With r²SCAN+D3(BJ), we obtain for a neutral Zr interstitial in HfZrTaS6 [P312] (27-atom cell) a maximum host-atom displacement Δr_max of 0.091 Å.
With PBEsol, we obtain for Zr8CN2 [C2/m] (remark: without LO-TO splitting) a highest optical phonon frequency at Γ of 627 cm-1.